Task: estimate the HSE06 result for C on O's site next to Hf on Zr's site in monoclinic ZrO2 (P21/c) (charge +1, spin 1/2, on the O site with 3 Zr at a mean 2.09 Å, about C1 symmetry, nucleus: Zr with 7 O at 2.07 to 2.25 Å, 3.06 Å from the atom with the most spin) (remark: the isotropic part is numerically unsure by about 3 MHz; the isotropic part lacks core polarization).
Answer: isotropic component of the ⁹¹Zr hyperfine tensor -5.25 MHz